the LaPdP(10-12) surface [#194] (top layer PdP, then 2 La) was studied in DFT-r2SCAN, where its surface energy per unit area equals 1.0 J/m2.
Within DFT-r2SCAN, the (110) surface of rutile TiO2 [P42/mnm] (ending in O over Ti2O2) is found to have a surface energy per unit area of 0.7 J/m2. In the lab, TiO2 (rutile, P42/mnm) shows a mean surface energy of 2.2 J/m² (anhydrous surface).
Within DFT-r2SCAN, the SrMgGe(101) surface [#62] (top layer SrGe, then Sr) is found to have a surface energy per unit area of 0.7 J/m2.
The (100) surface of Sr2CuTeO6 [I4/m] (ending in 2 O over Sr2CuTeO2) was studied in DFT-r2SCAN, where its surface energy per unit area equals 1.2 J/m2.
the Ba4Mn3O10(001) surface [#64] (top layer a half-occupied layer of O, then BaMnO2, Ba, 2 O, Mn, 2 O, Ba, BaMnO2, 2 O and Mn) was studied in r2SCAN+U, where its surface energy per unit area equals 0.9 J/m2.
Within r2SCAN+U, the SrV3O8(101) surface [#12] (top layer 2 O, then 2 O and V) is found to have a surface energy per unit area of 0.5 J/m2.
the Tb3Pd7P4(001) surface [#12] (top layer a half-occupied layer of Pd, then Pd and Tb) was studied in DFT-r2SCAN, where its surface energy per unit area equals 1.3 J/m2.
The (101) surface of chalcopyrite BeSiN2 [I-42d] (ending in half a plane of N over Be, N and Si) was studied in DFT-r2SCAN, where its surface energy per unit area equals 4.0 J/m2.